We ran DFT-PBEsol on MgAl2S2Se2 [#109] ((001) biaxial strain, ε = +3.6%) and found that its strain energy is 11.04 meV per atom and its average in-plane stress (tensile positive) is 2.358 GPa. We ran DFT-PBE on NiO2 [#227] ((001) biaxial strain, ε = -2%) and found that its strain energy is 4.461 meV per atom and its average in-plane stress (tensile positive) is -3.182 GPa. We ran MEAM (force field) on 21R-SiC (uniaxial strain ε = +0.5% along [0001]) and found that its strain energy is 0.374 meV per atom and its uniaxial stress (tension positive) is 2.310 GPa. When Ga3AlP3As [#38] (uniaxial strain ε = +2.4% along [100]) is calculated with GFN1-xTB (tight binding), the strain energy is 3.560 meV per atom and the uniaxial stress (tension positive) is 2.113 GPa. When CuRh2O4 [Fd-3m] (-0.5% biaxial strain in the (001) plane) is calculated with MACE-MPA-0 (machine-learned potential), the strain energy is 0.143 meV per atom and the average in-plane stress (tensile positive) is -0.387 GPa. When TaNbC [P3m1] (+2% uniaxial strain along [1-100]) is calculated with PET-OMAD-S (machine-learned potential), the strain energy is 4.771 meV per atom and the uniaxial stress (tension positive) is 5.421 GPa. When Zn2PCl [#156] ((0001) biaxial strain, ε = +1%) is calculated with PBE+D3, the strain energy is 1.678 meV per atom and the average in-plane stress (tensile positive) is 1.327 GPa. When ordered Hf0.5Zr0.5S2 [#164] (under biaxial strain of +1.6% in the (0001) plane, other dimensions fixed) is calculated with MACE-MPA-0+D3(BJ) (machine-learned potential), the strain energy is 6.401 meV per atom and the average in-plane stress (tensile positive) is 2.793 GPa. When ordered Sn0.5Ge0.5Te [#166] ((0001) biaxial strain, ε = +0.8%) is calculated with DFT (LDA), the strain energy is 1.038 meV per atom and the average in-plane stress (tensile positive) is 0.721 GPa. We ran DFT-PBEsol on ordered Ge0.5Si0.5O2 [#5] (uniaxial strain ε = +4.5% along [001]) and found that its strain energy is 0.212 meV per atom and its uniaxial stress (tension positive) is -0.201 GPa. We ran PET-OMAD-S (machine-learned potential) on zinc-blende CdTe [#216] ((001) biaxial strain, ε = +1.2%) and found that its strain energy is 1.137 meV per atom and its average in-plane stress (tensile positive) is 0.458 GPa. We ran PET-OMAD-S+D3(BJ) (machine-learned potential) on Li2TaNbO6 [#146] (uniaxial strain ε = +3% along [1-100]) and found that its strain energy is 5.231 meV per atom and its uniaxial stress (tension positive) is 5.294 GPa. When FeNiTi2O6 [R3] (-2% biaxial strain in the (0001) plane) is calculated with SevenNet-0 (machine-learned potential), the strain energy is 6.709 meV per atom and the average in-plane stress (tensile positive) is -5.100 GPa. We ran PET-OMat-S (machine-learned potential) on CoCuInSb [#31] ((001) biaxial strain, ε = -1.2%) and found that its strain energy is 1.609 meV per atom and its average in-plane stress (tensile positive) is -1.232 GPa. We ran MACE-MPA-0 (machine-learned potential) on In4TeSeS2 [#6] (under biaxial strain of -2.25% in the (001) plane, other dimensions fixed) (remark: doubtful: it relaxed to a cell whose proportions differ from the given one's by over 8%) and found that its strain energy is 4.470 meV per atom and its average in-plane stress (tensile positive) is -1.183 GPa. When BaPdF4 [#140] ((110) biaxial strain, ε = -0.75%) is calculated with DFT-PBE, the strain energy is 0.796 meV per atom and the average in-plane stress (tensile positive) is -0.662 GPa. We ran DFT-r2SCAN on Ta2O5 [Pmmn] (+1.5% biaxial strain in the (001) plane) (remark: doubtful: it includes the strain energy of another functional's geometry) and found that its strain energy is 6.264 meV per atom. We ran PET-OMat-S (machine-learned potential) on WTi4C5 [#166] ((0001) biaxial strain, ε = -1.5%) and found that its strain energy is 7.976 meV per atom and its average in-plane stress (tensile positive) is -8.507 GPa. When a 2D sheet of GeSb2Te4 (both in-plane lattice constants changed by +2%) is calculated with CHGNet 0.3.0 (machine-learned potential), the strain energy is 1.780 meV per atom and the average in-plane stress σ2D (+ tensile, − compressive) is 0.550 N/m. When ordered Sn0.125Si0.875C [#160] ((0001) biaxial strain, ε = +3%) is calculated with PET-OMAD-S (machine-learned potential), the strain energy is 29.76 meV per atom and the average in-plane stress (tensile positive) is 13.55 GPa. When berlinite AlPO4 [#152] ((0001) biaxial strain, ε = +1%) is calculated with DFT-PBE, the strain energy is 0.391 meV per atom and the average in-plane stress (tensile positive) is 0.644 GPa. When ordered NiGe0.25Si0.75 [#146] ((0001) biaxial strain, ε = -3.6%) is calculated with PET-OMat-S (machine-learned potential), the strain energy is 18.05 meV per atom and the average in-plane stress (tensile positive) is -6.627 GPa. We ran PET-MAD-S 1.6 (machine-learned potential) on Ta2N2PCl [#7] ((010) biaxial strain, ε = +2%) and found that its strain energy is 10.11 meV per atom and its average in-plane stress (tensile positive) is 5.409 GPa. We ran DFT-PBE on RbYS2 [#166] ((11-20) biaxial strain, ε = +1%) and found that its strain energy is 1.422 meV per atom and its average in-plane stress (tensile positive) is 0.872 GPa. When CsMnI3 [#194] ((0001) biaxial strain, ε = +1%) is calculated with MACE-MPA-0 (machine-learned potential), the strain energy is 0.695 meV per atom and the average in-plane stress (tensile positive) is 0.255 GPa. When NiZnSn2 [#164] ((0001) biaxial strain, ε = -3%) is calculated with DFT-PBE (remark: doubtful), the strain energy is 17.89 meV per atom. We ran DFT (LDA) on TiSn2S5Se [#156] (uniaxial strain ε = +0.75% along [0001]) and found that its strain energy is 0.123 meV per atom and its uniaxial stress (tension positive) is 0.229 GPa. When Pt2NiCu9 [#123] (+1.2% [001]/[100] shear strain) is calculated with EAM (force field), the strain energy is 0.462 meV per atom and the shear component of the stress tensor is 1.056 GPa. We ran SevenNet-l3i5 (machine-learned potential) on ordered In0.75Ga0.25P [#215] ((111) biaxial strain, ε = +2.4%) and found that its strain energy is 11.99 meV per atom and its average in-plane stress (tensile positive) is 3.138 GPa. We ran DFT-PBEsol on a sheet of WMoSe4 (+2.4% uniaxial strain along a shortest lattice vector) and found that its strain energy is 5.978 meV per atom and its 2D uniaxial stress σ (positive in tension) is 2.566 N/m. When GaAl2InO6 [#8] ((001) biaxial strain, ε = -1%) is calculated with MACE-MPA-0 (machine-learned potential), the strain energy is 1.453 meV per atom and the average in-plane stress (tensile positive) is -2.070 GPa. We ran PBE+D3(BJ) on demicheleite-(Cl) (BiSCl) ((001) biaxial strain, ε = +3%) and found that its strain energy is 4.611 meV per atom and its average in-plane stress (tensile positive) is 0.980 GPa.